First-principles data

According to WC, orthorhombic Cr3Ge in Cmmm (remark: doubtful: it includes the strain energy of another functional's geometry) has a relative total energy (Pm-3m phase taken as zero) of 50.69 meV/atom.
According to PBE, hexagonal MoHfN2 in P-6m2 ([1-100] axis strained uniaxially by -2%) has an average volume per atom of 10.9 Å3/atom.
At the PBE level, monoclinic InCo2Ca2 in C2 shows an average volume per atom of 21.3 Å3/atom.
At the PBE level, orthorhombic ordered In0.5Ga0.5P0.5Sb0.5 in Pmm2 shows a heat of formation of -0.16 eV/atom.